DFT results

With ωB97M-V/C-PCM//B3LYP-D4 with no outer waters and a literature proton hydration energy, we obtain for the aqueous equilibrium [Co(C5H7O2)(H2O)4]⁺ ⇌ [Co(C5H7O2)(OH)(H2O)2] + H2O + H⁺ (ligand, in any protonation state: acetylacetonate) (remark: the same calculation in ωB97M-V/SMD missed its lab check) a pKa at 25 °C of 9.9.